Computed values

Within DFT (PBEsol), rhombohedral InAlPSb (R3m) (under biaxial strain of +1% in the (0001) plane) (remark: doubtful: the gap is so narrow that the bands may be crossed or inverted) is found to have a calculated minimum direct band gap of 0.051 eV.

wurtzite BeO (P63mc) (under biaxial strain of +3.6% in the (0001) plane) was studied in hybrid DFT (HSE06), where its calculated minimum direct band gap equals 8.575 eV. When unstrained BeO (P63mc) is measured, the band gap is 10.59 eV (ground-state structure, not zinc-blende).